Calculated properties

With r2SCAN+rVV10, we obtain for the band of the O-H stretch of weakly hydrogen-bonded OH bonded to three La (the higher in wavenumber of 2 such; 2 modes per cell) at the reacting site before the step O-H* + MoO2Cl2 → O-MoO2Cl* + HCl on hydroxylated hexagonal La2O3(0001), with 10.0 OH per nm² (1.2 nm² cell) (remark: such values missed their lab check in r2SCAN+rVV10; one of several forms of this termination) a lowest harmonic normal-mode frequency within the band of 3780 1/cm and a harmonic wave number of the uppermost mode in the band of 3788 1/cm.
With ωB97M-V/C-PCM//B3LYP-D4, we obtain for Sc–O bond cleavage by H$_3$PO$_4$ in the scandium silicate cluster model Sc(OH)$_2$(H$_2$O)-OSi(OH)$_3$ in aqueous solution (3 additional explicit waters, etchant concentration 1 mol L⁻¹, via initial coordination of the entering ligand to the metal, not the lowest route located) (remark: this method missed its lab check; the metal has fewer neighbors than in many solids, so may react far more easily than its film; the metal may hold too few waters; ωB97M-V's barriers on metals are below measured ones; forms with a further bridge, which can be much lower, were left out) an overall free-energy barrier ΔG‡ (25 °C, largest climb from the reactants or any earlier minimum) of 79.5 kJ/mol.
With DFT (r2SCAN), we obtain for ZnO (P63mc) (wurtzite structure, under a constant hydrostatic pressure of 4 GPa, in tension along [0001], other stresses relaxed, stress and strain counted from the hydrostatic state) (remark: on a k-mesh that may miss the band edges) a calculated E$_g$ at 12.5% strain in tension of 0.77 eV, a calculated E$_g$ at 15% strain in tension of 0.60 eV, a calculated E$_g$ at 17.5% strain in tension of 0.41 eV, a calculated E$_g$ at 18.8% strain in tension of 0.33 eV, a calculated E$_g$ at 20% strain in tension of 0.28 eV and a calculated E$_g$ at 21.2% strain in tension of 0.28 eV.
Calculations on the reaction N-H* + B(OEt)3 → N-B(OEt)2* + EtOH (first ligand exchange) on β-Si3N4(0001) with 6.0 NH2 and 6.0 NH per nm² (1.50 nm² cell) with r2SCAN+rVV10 (remark: charges from the smooth valence density) yield a Bader charge on the reacting N atom in the transition state of -1.92 e, a Bader charge on the reacting H atom in the transition state of 0.57 e, a Bader charge on the reacting B atom in the transition state of 2.35 e and a Bader charge on the reacting O atom in the transition state of -1.27 e.